cubic Pt3Al, uniaxial strain ε = -1.5% along [111]
functional: DFT (r2SCAN)
lowest optical phonon frequency at Γ (imaginary shown as negative): 96.60 cm⁻¹

CsHO [Cmc21, orthorhombic], +3% equibiaxial strain in (001)
functional: DFT (r2SCAN)
lowest optical phonon frequency at Γ (imaginary shown as negative): 46.61 cm⁻¹
mean high-frequency relative permittivity: 2.719
zero-frequency electronic refractive index (directional average): 1.649

CaNi2AgZn2 [P-3m1]
functional: DFT-LDA
lowest optical phonon frequency at Γ (imaginary shown as negative): 88.91 cm⁻¹

intermetallic VCo2Zn [P4/mmm, tetragonal], sheared by +1.5% between the [110] and [001] axes
functional: hybrid DFT (HSE06)
lowest optical phonon frequency at Γ (imaginary shown as negative): 172.9 cm⁻¹

theta-tantalum nitride [P-6m2, hexagonal], +0.75% equibiaxial strain in (10-10)
functional: DFT (r2SCAN)
lowest optical phonon frequency at Γ (imaginary shown as negative): 512.0 cm⁻¹

cadmium mercury zinc sulfide (CdHgZn2S4) [R3m, rhombohedral]
functional: Stillinger-Weber (force field)
lowest optical phonon frequency at Γ (imaginary shown as negative): 48.57 cm⁻¹

helium (He) [Pm-3n, cubic]
functional: DFT-LDA
lowest optical phonon frequency at Γ (imaginary shown as negative): 76.67 cm⁻¹

ordered Zr0.5Ti0.5Te2 [P2/m, monoclinic], sheared by +3.6% between the [010] and [100] axes
functional: HSE06+D3(BJ)
lowest optical phonon frequency at Γ (imaginary shown as negative): 72.34 cm⁻¹

RhAsSe [P213, cubic], -1.5% equibiaxial strain in (111)
functional: DFT (r2SCAN)
lowest optical phonon frequency at Γ (imaginary shown as negative): 130.0 cm⁻¹
mean high-frequency relative permittivity: 18.48
zero-frequency electronic refractive index (directional average): 4.298

NaO3 [P21]
functional: hybrid DFT (HSE06)
remark: doubtful: it relaxed to a cell whose proportions differ from the given one's by over 8%
lowest optical phonon frequency at Γ (imaginary shown as negative): -360.6 cm⁻¹

strontium cadmium oxide (SrCd2O3) [Cmmm, orthorhombic], cell parameters taken from SrCu2O3
functional: DFT (PBEsol)
lowest optical phonon frequency at Γ (imaginary shown as negative): -391.8 cm⁻¹

AgCuPS4 [I-4], -4.5% biaxial strain in the (001) plane
functional: DFT (r2SCAN)
lowest optical phonon frequency at Γ (imaginary shown as negative): 54.33 cm⁻¹